Calculated properties

Formula  Symmetry  Functional  C44 [GPa]  Isotropic Poisson ratio (VRH)  Longitudinal sound velocity vl (polycrystalline) [km/s]  Aggregate shear-wave velocity VS [km/s]  Debye temperature from elastic constants [K]
ordered TiPtCuIn₀.₅Al₀.₅  P-4m2  MACE-MPA-0 (machine-learned potential)  86.33  0.366  4.578  2.106  284.4